Simulation summary

SiHI2 adsorbed on Si-terminated IrSi(011) (b < a < c) precovered with 5.1 F nm⁻² (supercell area of 1.57 nm²) was studied in r2SCAN+rVV10//rev-vdW-DF2 (remark: the same calculation in rev-vdW-DF2 missed its lab check on clean surfaces), where its formation energy relative to HI(g), SiH4(g) and H2(g) equals -3.66 eV.
adsorbed atomic Cu on the Al-terminated (001) surface of θ-phase CuAl2 with a preadsorbed I coverage of 6.8 nm⁻² (supercell area of 1.46 nm²) was studied in optB88-vdW//rev-vdW-DF2 (remark: the same calculation in rev-vdW-DF2 missed its lab check on clean surfaces; the surface itself rearranges; an adsorbed atom has sunk below the surface; an adsorbed state may be short-lived), where its ΔE_form vs. Cu(s) equals -0.22 eV and its shift in adsorption energy vs. the clean surface (positive if weaker) equals -0.58 eV.